crystal	symmetry	theory	magnetization M [μB/atom]
molybdenum iron beryllium boride (Mo6Fe5BeB6)	P21/m	r²SCAN	0.2